According to MS1, a substitutional Zr impurity at the vanadium site (Zr_V) in kagome-staircase Ni₃V₂O₈ (1 of 4 replaced) has a total spin moment per cell of 11 μB and a largest local magnetic moment (spin contribution) of 1.644 μB.

At the DFT (PBEsol) level, a substitutional Nb impurity at the In site (Nb_In) in ZB InAs (x_Nb = 25%) (remark: doubtful: the cell isn't fully relaxed) shows a total spin moment per cell of 1.623 μB and a largest local magnetic moment (spin contribution) of 0.904 μB.

At the r2SCAN meta-GGA level, a neutral Mg-site vacancy (V_Mg) (site 3 of 3) in Mg₆CoNiO₈ (space group P4/mmm) (simulation box of 32 atoms) (remark: doubtful: the moment doesn't fit the electron count, so bands are partly filled on this k-mesh) shows a total spin moment per cell of 11.42 μB and a largest local magnetic moment (spin contribution) of 2.998 μB.

At the r2SCAN meta-GGA level, a substitutional Al impurity at the Ni site (Al_Ni) (6-fold site) in ScNi₅ (space group P6/mmm) (x_Al = 10%) (remark: doubtful: two programs disagree under PBEsol) shows a total spin moment per cell of 2.08 μB.

At the PBEsol+D3 level, a neutral Cl-site vacancy (V_Cl) (next to 3 Cd) in a sheet of MgCd₂Cl₆ (simulation box of 27 atoms) (remark: doubtful) shows a total spin moment per cell of 0.000 μB and a largest local magnetic moment (spin contribution) of 0.000 μB.

At the DFT (PBEsol) level, a substitutional Ca impurity at the Ta site (Ca_Ta) in M-type LuTaO₄ (1 of 4 replaced) shows a total spin moment per cell of 2.992 μB and a largest local magnetic moment (spin contribution) of 0.482 μB.

According to r2SCAN meta-GGA, B substituting for Si (site 2 of 2) in HfSiC2 (space group P63mc) (1 in 12) has a total spin moment per cell of 1 μB and a largest local magnetic moment (spin contribution) of 0.319 μB.

According to r2SCAN+rVV10, a substitutional W impurity at the Ga site (W_Ga) in α-Ga₂O₃ (1 of 16 replaced) has a total spin moment per cell of 2.926 μB and a largest local magnetic moment (spin contribution) of 2.220 μB.

At the DFT (PBEsol) level, a neutral La vacancy in LaBrI2 (space group P21/m) (32-atom cell) (remark: doubtful: the moment doesn't fit the electron count, so bands are partly filled on this k-mesh) shows a total spin moment per cell of 0.725 μB and a largest local magnetic moment (spin contribution) of 0.225 μB.

At the r2SCAN+D3(BJ) level, a substitutional Re impurity at the Mg site (Re_Mg) in wurtzite MgSe (1 of 36 replaced) (remark: doubtful: the run may have ended in a false, metastable or unconverged electronic or spin state) shows a total spin moment per cell of 1 μB and a largest local magnetic moment (spin contribution) of 0.582 μB.

At the DFT-LDA level, a neutral Al-site vacancy (V_Al) (site 2 of 3) in GaAl₃N₄ (space group P1̄) (simulation box of 32 atoms) (remark: doubtful: the moment doesn't fit the electron count, so bands are partly filled on this k-mesh) shows a total spin moment per cell of 1.212 μB and a largest local magnetic moment (spin contribution) of 0.192 μB.

According to DFT (PBEsol), Ru substituting for Al in B2 RhAl (space group Pm-3m) (6.25% Ru) (remark: doubtful) has a total spin moment per cell of 1.913 μB and a largest local magnetic moment (spin contribution) of 1.060 μB.

According to PBEsol+D3, a substitutional As impurity at the Se site (As_Se) (site 2 of 5) in In₇GaTe₃Se₅ (space group P3m1) (1 of 15 replaced) (remark: doubtful) has a total spin moment per cell of 0.384 μB and a largest local magnetic moment (spin contribution) of 0.038 μB.

According to DFT-LDA, a substitutional Ru impurity at the Ti site (Ru_Ti) in β-Al₂TiO₅ (x_Ru = 25%) has a total spin moment per cell of 2 μB and a largest local magnetic moment (spin contribution) of 1.317 μB.

At the OFR2 level, a substitutional Os impurity at the Fe site (Os_Fe) in SrRuFeO₆ (space group P312) (1 of 6 replaced) (remark: doubtful: the moment doesn't fit the electron count, so bands are partly filled on this k-mesh) shows a total spin moment per cell of 17.74 μB and a largest local magnetic moment (spin contribution) of 1.973 μB.

According to r2SCAN+rVV10, Sb substituting for Cu in CuSiO3 (space group Pmma) (1 in 8) (remark: not the ground state) has a total spin moment per cell of 6 μB and a largest local magnetic moment (spin contribution) of 0.683 μB.

At the DFT-LDA level, a substitutional Zn impurity at the Ga site (Zn_Ga) in GaAlTe₂ (space group P6̄m2) (1 of 8 replaced) (remark: doubtful) shows a total spin moment per cell of 0.000 μB and a largest local magnetic moment (spin contribution) of 0.000 μB.

According to r2SCAN meta-GGA, a substitutional Nb impurity at the Cd site (Nb_Cd) in chalcopyrite CdGeAs₂ (1 of 10 replaced) has a total spin moment per cell of 1.074 μB and a largest local magnetic moment (spin contribution) of 0.674 μB.

According to HSE06 hybrid DFT, a substitutional Sn impurity at the Mn site (Sn_Mn) in MnAl (space group Pm3̄m) (1 of 16 replaced) (remark: doubtful) has a total spin moment per cell of 54.56 μB.

According to DFT-LDA, a neutral N-site vacancy (V_N) (next to 3 Ge and 1 Si) in ZrGe₄SiN₈ (space group R3m) (simulation box of 28 atoms) (remark: doubtful) has a total spin moment per cell of 0.356 μB and a largest local magnetic moment (spin contribution) of 0.031 μB.

At the r2SCAN meta-GGA level, a neutral Al-site vacancy (V_Al) (next to 4 As) in Al₃PAs₂ (space group I4̄m2) (simulation box of 30 atoms) shows a total spin moment per cell of 2.995 μB, a largest local magnetic moment (spin contribution) of 0.283 μB and a median energy of optical transitions of 4.272 eV.

According to HSE06 hybrid DFT, a substitutional Fe impurity at the Mo site (Fe_Mo) (next to 4 Mo and 4 W) in WMo₃ (space group Fm3̄m) (x_Fe = 4.17%) (remark: doubtful: the k-mesh, or the interpolation on it, may be too coarse) has a total spin moment per cell of 2 μB.

At the DFT-LDA level, a substitutional Mn impurity at the In site (Mn_In) (site 2 of 2) in gamma-InSe (1 of 14 replaced) (remark: doubtful: the moment doesn't fit the electron count, so bands are partly filled on this k-mesh) shows a total spin moment per cell of 4.25 μB and a largest local magnetic moment (spin contribution) of 3.855 μB.

At the BEEF-vdW level, neutral H in an interstitial position (Hᵢ) in Cd₂Zn₃Te₅ (space group Cm) (simulation box of 30 atoms) shows a total spin moment per cell of 1 μB.